Computed values

* Na2Li2CaP2 (space group R-3m): PET-MAD-S 1.6 (machine-learned potential) C44 30.66 GPa, Poisson's ratio from the Hill-averaged bulk and shear moduli 0.172, speed of sound (longitudinal, polycrystalline) 6.388 km/s, aggregate shear-wave velocity V_S 4.022 km/s, θ_D from elastic constants 489.4 K
* Cl6HfLi2 (space group R-3, rhombohedral): PET-OMat-S+D3(BJ) (machine-learned potential) C44 7.25 GPa, Poisson's ratio from the Hill-averaged bulk and shear moduli 0.231
* AsISrZn (space group R-3m, rhombohedral): PET-OMat-S+D3(BJ) (machine-learned potential) C44 9.51 GPa, Poisson's ratio from the Hill-averaged bulk and shear moduli 0.266
* Ag2I4S (space group I4/m, tetragonal): MACE-MPA-0 (machine-learned potential) (remark: doubtful: it relaxed to a cell whose proportions differ from the given one's by over 8%) C44 5.51 GPa, Poisson's ratio from the Hill-averaged bulk and shear moduli 0.211, speed of sound (longitudinal, polycrystalline) 1.662 km/s, aggregate shear-wave velocity V_S 1.006 km/s, θ_D from elastic constants 97.98 K
* Co2Ga2Ge (space group P-3m1, trigonal): SevenNet-0 (machine-learned potential) C44 34.25 GPa, Poisson's ratio from the Hill-averaged bulk and shear moduli 0.376, speed of sound (longitudinal, polycrystalline) 4.811 km/s, aggregate shear-wave velocity V_S 2.142 km/s, θ_D from elastic constants 300.7 K
* Ga2Ti5W (space group I4/mmm, tetragonal): DFT-PBEsol C44 80.25 GPa, Poisson's ratio from the Hill-averaged bulk and shear moduli 0.333, speed of sound (longitudinal, polycrystalline) 5.350 km/s, aggregate shear-wave velocity V_S 2.680 km/s, θ_D from elastic constants 357.9 K
* Cd4S4TeZn (space group I-4m2, tetragonal): Stillinger-Weber (force field) C44 30.80 GPa, Poisson's ratio from the Hill-averaged bulk and shear moduli 0.292, speed of sound (longitudinal, polycrystalline) 4.513 km/s, aggregate shear-wave velocity V_S 2.444 km/s, θ_D from elastic constants 276.7 K
* GeMnRhTi (space group F-43m, cubic): HSEsol C44 148.6 GPa, Poisson's ratio from the Hill-averaged bulk and shear moduli 0.255, speed of sound (longitudinal, polycrystalline) 6.913 km/s, aggregate shear-wave velocity V_S 3.962 km/s, θ_D from elastic constants 561.6 K
* LaO2TeY (space group I4mm, tetragonal): PET-OMat-S (machine-learned potential) C44 9.22 GPa, Poisson's ratio from the Hill-averaged bulk and shear moduli 0.332, speed of sound (longitudinal, polycrystalline) 4.247 km/s, aggregate shear-wave velocity V_S 2.128 km/s, θ_D from elastic constants 257.5 K
* AsCuSe (space group P-3m1, trigonal): PET-OMat-S (machine-learned potential) C44 19.42 GPa, Poisson's ratio from the Hill-averaged bulk and shear moduli 0.368, speed of sound (longitudinal, polycrystalline) 4.039 km/s, aggregate shear-wave velocity V_S 1.845 km/s, θ_D from elastic constants 220.7 K
* Nb2RhV (space group P4/mmm, tetragonal): DFT-HSE06 C44 -105.5 GPa
* Au5La (space group P4/mmm, tetragonal): PET-OMAD-S (machine-learned potential) C44 30.96 GPa, Poisson's ratio from the Hill-averaged bulk and shear moduli 0.429